Relaxed structures from a DFT study of interstitial H in a stack of amorphous HfO2 between Ru(0001) electrodes

They can include metastable forms and reference structures, such as a clean host or a free molecule. Learned potentials proposed many of the starting structures, and made any amorphous part.

A periodic cell (HHf43O86Ru75), relaxed in HSE06:
205
Lattice="9.7515 0 0 0.3751 9.7442 0 0.8912 0.2495 27.3937" pbc="T T T"
Ru 4.999 1.635 0.015
Ru 2.995 3.485 0.038
Ru 9.478 0.335 0.1
Ru 2.311 0.958 0.094
Ru 7.571 2.289 0.091
Ru 5.772 4.164 0.063
Ru 8.312 4.807 0.12
Ru 9.083 7.39 0.073
Ru 1.948 8.137 0.058
Ru 0.415 2.833 0.168
Ru 2.712 5.074 2.011
Ru 5.329 5.734 2.023
Ru 3.472 7.646 2.03
Ru 6.096 8.305 2.028
Ru 3.841 0.493 2.069
Ru 6.459 1.152 2.054
Ru 4.582 3.106 2.053
Ru 9.845 4.41 2.145
Ru 7.947 6.346 2.067
Ru 0.839 6.99 2.058
Ru 8.699 8.937 2.083
Ru 1.601 9.597 2.085
Ru 9.084 1.794 2.152
Ru 1.958 2.445 2.177
Ru 7.224 3.724 2.179
Ru 9.453 0.27 4.224
Ru 2.366 0.917 4.213
Ru 4.981 1.563 4.19
Ru 7.587 2.199 4.22
Ru 0.46 2.881 4.223
Ru 3.084 3.594 4.183
Ru 5.696 4.241 4.162
Ru 8.348 4.858 4.212
Ru 1.256 5.515 4.197
Ru 3.85 6.125 4.186
Ru 6.455 6.79 4.19
Ru 9.102 7.437 4.209
Ru 1.957 8.084 4.214
Ru 4.6 8.743 4.192
Ru 7.205 9.379 4.193
Ru 3.825 0.467 6.332
Ru 6.465 1.141 6.337
Ru 9.098 1.789 6.332
Ru 1.981 2.449 6.292
Ru 4.598 3.113 6.255
Ru 7.182 3.744 6.29
Ru 9.838 4.405 6.317
Ru 2.717 5.064 6.324
Ru 5.345 5.709 6.334
Ru 7.965 6.326 6.32
Ru 0.833 7.01 6.349
Ru 3.469 7.654 6.302
Ru 6.058 8.295 6.345
Ru 1.572 9.599 6.338
Ru 8.688 8.95 6.363
Ru 4.997 1.682 8.311
Ru 7.5 2.273 8.323
Ru 0.584 2.881 8.329
Ru 3.144 3.555 8.263
Ru 5.679 4.146 8.318
Ru 8.351 4.697 8.345
Ru 1.976 8.125 8.329
Ru 9.44 0.213 8.449
Ru 2.314 0.97 8.407
Ru 1.214 5.485 8.408
Ru 6.536 6.819 8.408
Ru 9.062 7.403 8.363
Ru 4.534 8.708 8.41
Ru 7.108 9.438 8.389
Ru 3.82 6.118 8.467
O 1.618 2.103 10.133
O 8.743 3.548 10.213
O 7.581 7.092 10.285
O 6.438 0.23 10.481
O 1.192 5.339 10.575
O 3.646 5.944 10.717
O 9.158 0.187 10.76
H 5.041 2.664 10.913
Hf 2.065 7.335 10.874
Hf 2.605 3.893 11.021
Hf 8.832 5.523 10.955
Hf 5.625 6.273 11.04
Hf 4.854 9.822 11.093
Hf 9.641 2.061 11.213
O 4.305 2.233 11.381
Hf 8.089 8.73 11.512
O 6.94 4.887 11.584
O 9.861 7.378 11.626
O 2.943 9.032 11.666
O 5.782 8.134 11.856
O 1.158 3.241 12.253
O 3.491 4.208 12.816
O 9.153 4.92 12.933
O 2.195 6.965 13.068
O 7.938 7.052 13.073
O 4.381 0.418 13.198
O 5.334 6.029 13.159
O 9.138 1.761 13.288
O 7.588 9.474 13.397
Hf 4.343 2.496 13.737
O 6.213 3.082 13.654
Hf 7.189 4.783 13.684
Hf 9.998 6.669 13.737
Hf 2.825 9.345 13.744
O 2.237 1.62 13.86
Hf 6.204 7.888 13.941
Hf 3.528 5.859 14.224
Hf 0.775 2.978 14.299
O 10.426 8.769 14.368
O 1.448 5.007 14.546
O 4.225 7.96 14.494
Hf 8.391 0.595 14.81
O 8.575 3.9 15.225
O 4.186 4.212 15.221
O 6.768 6.182 15.162
O 4.378 1.631 15.663
O 9.553 6.625 15.791
O 2.679 9.486 15.841
O 9.865 1.584 15.935
O 6.381 8.643 15.876
O 2.591 6.765 16.09
O 7.295 1.537 16.214
O 1.918 3.146 16.236
Hf 1.125 8.339 16.517
O 8.836 8.936 16.47
Hf 4.644 9.507 16.489
Hf 1.34 5.146 16.634
Hf 7.547 7.077 16.79
Hf 4.017 3.194 16.941
Hf 7.947 3.377 17.036
O 5.929 3.597 17.688
O 5.376 6.522 17.704
Hf 0.999 1.949 17.779
O 3.086 4.817 17.789
O 9.932 3.957 17.904
O 7.86 5.362 17.873
Hf 7.483 0.295 17.964
O 5.502 0.659 17.998
O 1.066 6.703 18.047
O 3.847 8.761 18.124
O 3.034 1.822 18.233
O 1.056 9.641 18.159
Hf 3.365 6.808 18.39
O 8.531 1.988 18.472
O 7.508 8.127 18.529
Hf 6.033 5.19 19.037
Hf 4.356 0.802 19.689
Hf 9.603 5.515 19.685
O 4.307 6.012 20.061
O 2.469 7.59 20.059
O 8.637 9.776 20.083
Hf 1.052 9.029 20.219
O 1.56 4.847 20.299
O 7.376 6.148 20.252
O 8.534 3.954 20.421
O 9.532 7.443 20.423
O 5.552 8.75 20.414
O 10.418 1.562 20.457
O 6.151 1.446 20.659
O 5.717 4.062 20.691
Hf 7.487 8.121 20.724
O 3.23 9.744 20.814
Hf 8.371 2.006 20.858
O 3.623 2.489 20.903
Hf 3.172 4.558 21.37
Hf 4.044 7.772 21.419
Hf 7.079 5.042 22.023
Hf 2.037 1.44 22.112
O 5.92 6.863 22.207
O 1.243 9.277 22.235
Hf 5.345 2.448 22.259
O 7.336 3.035 22.496
O 2.951 6.257 22.465
O 8.9 5.711 22.559
O 2.012 3.44 22.738
O 8.89 1.29 22.79
O 7.746 8.584 22.76
O 3.996 1.164 23.029
O 4.76 4.25 22.96
O 4.087 8.342 23.401
Hf 9.454 9.115 23.606
O 6.95 5.336 24.131
O 1.741 1.282 24.191
O 10.387 7.42 24.181
Hf 6.185 7.46 24.177
Hf 8.006 2.227 24.424
Hf 2.661 6.912 24.363
O 6.003 2.374 24.462
O 9.379 3.679 24.514
Hf 9.137 5.794 24.506
Hf 3.566 0.243 24.793
Hf 1.655 3.251 24.791
Hf 5.341 4.294 24.989
O 1.624 5.332 25.118
O 4.613 6.306 25.097
O 8.463 0.414 25.218
O 7.923 7.352 25.244
O 5.687 9.085 25.303
O 3.573 3.48 25.367
O 2.659 8.593 25.457
Ru 4.717 6.358 27.326
Ru 7.444 7.034 27.333
Ru 2.012 5.661 27.359
Ru 5.509 9.018 27.377
Ru 8.168 9.701 27.371
